magnesium iron rhodium germanide (Mg2FeRh4Ge) in P4/mmm, #123, Ge(Fe)^× center, 32 atoms per supercell / DFT (r2SCAN) / electronic density of states near the Fermi level (within about 0.4 eV) 0.243 states/eV per atom / spin polarization around the Fermi energy -12.41 % / M_tot per cell 14.15 μB / maximum spin magnetic moment on a single atom 3.582 μB
MgRh6SiAs3 in P-6m2, Cd substituting for Mg, 25% Cd / AM05 / electronic density of states near the Fermi level (within about 0.4 eV) 0.467 states/eV per atom
scandium cobalt iron germanide (ScCoFeGe2) in I-4m2, #119 / hybrid DFT (HSE06) / electronic density of states near the Fermi level (within about 0.4 eV) 0.331 states/eV per atom
ordered BaMg0.5Zn1.5Si2 in P-4m2, #115, Pb(Si) center (site 1 of 3), 5% Pb substitution / hybrid DFT (HSE06) (remark: doubtful) / electronic density of states near the Fermi level (within about 0.4 eV) 0.155 states/eV per atom
vanadium cobalt silicide (VCo2Si3) in R3m, #160, Fe(Co) center (next to 5 Si and 3 V), 1/8 substitution / AM05 / electronic density of states near the Fermi level (within about 0.4 eV) 0.581 states/eV per atom
La2Ir4CuSi3 in P-4m2, neutral Ir vacancy (site 1 of 3), 30-atom cell / SOGGA / electronic density of states near the Fermi level (within about 0.4 eV) 0.562 states/eV per atom
Sc4AsTe4 in C2/m, #12, V(Te)^× center (4-fold site), 27 atoms per supercell / DFT (r2SCAN) / electronic density of states near the Fermi level (within about 0.4 eV) 0.468 states/eV per atom
Sb2CrS6 in P-1, #2, Se(S) center (next to 1 Cr and 2 Sb), 1/24 substitution / rVV10 / electronic density of states near the Fermi level (within about 0.4 eV) 0.354 states/eV per atom / M_tot per cell 9.005 μB / maximum spin magnetic moment on a single atom 2.483 μB
hafnium titanium carbide (Hf6TiC7) in R-3m, #166, H(i)^× center, 42 atoms per supercell / DFT (r2SCAN) / electronic density of states near the Fermi level (within about 0.4 eV) 0.135 states/eV per atom
yttrium rhenium silicide (YRe4Si2) in P42/mnm, #136 / SG4 / electronic density of states near the Fermi level (within about 0.4 eV) 0.483 states/eV per atom
vanadium molybdenum oxide (VMoO5) in Cm, #8, Se(O) center (next to 1 Mo), 1/20 substitution / DFT (r2SCAN) / electronic density of states near the Fermi level (within about 0.4 eV) 0.312 states/eV per atom
NpOS in P4/nmm, #129, V(O)^× center, 24 atoms per supercell / DFT (PBEsol) / electronic density of states near the Fermi level (within about 0.4 eV) 1.798 states/eV per atom / spin polarization around the Fermi energy 98.51 % / M_tot per cell 25.98 μB / maximum spin magnetic moment on a single atom 2.752 μB
titanium carbide (Ti8C5) in R-3m, #166 / DFT-LDA / electronic density of states near the Fermi level (within about 0.4 eV) 0.524 states/eV per atom
BaPtZn intermetallic in P63/mmc, #194, V(Pt)^× center, 24 atoms per supercell / OFR2 / electronic density of states near the Fermi level (within about 0.4 eV) 0.467 states/eV per atom
strontium nickel silicide (SrNiSi3) in I4mm, #107, Al(Si) center (5-fold site), 1/27 substitution / hybrid DFT (HSE06) / electronic density of states near the Fermi level (within about 0.4 eV) 0.275 states/eV per atom
Sr3Zn11 intermetallic in C2/m, #12, V(Zn)^× center (site 3 of 4), 28 atoms per supercell / vdW-DF2 / electronic density of states near the Fermi level (within about 0.4 eV) 0.459 states/eV per atom